Pt₅Cu₃ (R-3m, no. 166), interstitial H (Hᵢ) / r²SCAN / partial atomic volume of a single added H atom: 3.3 Å^3 / change in total cell magnetisation on addition of one hydrogen atom: 0.00 μB
HgCdTe₂ (P-4m2, no. 115), interstitial H (Hᵢ) / r2SCAN+rVV10 / partial atomic volume of a single added H atom: 25.3 Å^3 / change in total cell magnetisation on addition of one hydrogen atom: 0.00 μB
ZnIn₂GeN₄ (I-42m, no. 121), interstitial H (Hᵢ) / r²SCAN / partial atomic volume of a single added H atom: 10.5 Å^3 / change in total cell magnetisation on addition of one hydrogen atom: 0.00 μB
Mg₂Sn₂As₃P (C2, no. 5), interstitial H (Hᵢ) / r2SCAN+rVV10 / partial atomic volume of a single added H atom: 10.9 Å^3
tetragonal yttrium disilicide, interstitial H (Hᵢ) / r²SCAN / partial atomic volume of a single added H atom: 2.2 Å^3 / change in total cell magnetisation on addition of one hydrogen atom: 0.00 μB
chalcopyrite ZnSiSb₂, interstitial H (Hᵢ) / r²SCAN / partial atomic volume of a single added H atom: 2.4 Å^3 / change in total cell magnetisation on addition of one hydrogen atom: 0.00 μB
Si19Te8 (R3c), interstitial H / r²SCAN / partial atomic volume of a single added H atom: 14.2 Å^3 / change in total cell magnetisation on addition of one hydrogen atom: 0.00 μB
Cd5ZnO6 (C2/m), interstitial H / r²SCAN / partial atomic volume of a single added H atom: 8.9 Å^3 / change in total cell magnetisation on addition of one hydrogen atom: 0.00 μB
MgHgZn₂Se₄ (I-42m, no. 121), interstitial H (Hᵢ) / r2SCAN+rVV10 / partial atomic volume of a single added H atom: 18.3 Å^3 / change in total cell magnetisation on addition of one hydrogen atom: 0.00 μB
SrGa₄O₇ (C2/c, no. 15), interstitial H (Hᵢ) / r²SCAN / partial atomic volume of a single added H atom: 9.0 Å^3 / change in total cell magnetisation on addition of one hydrogen atom: 0.00 μB
HfZrO₄ (HZO) (P2₁/c, no. 14), interstitial H (Hᵢ) / r²SCAN / partial atomic volume of a single added H atom: 4.1 Å^3 / change in total cell magnetisation on addition of one hydrogen atom: 0.00 μB
Ca2Zr3O8 (C2/m), interstitial H / r²SCAN / partial atomic volume of a single added H atom: 1.5 Å^3 / change in total cell magnetisation on addition of one hydrogen atom: 0.00 μB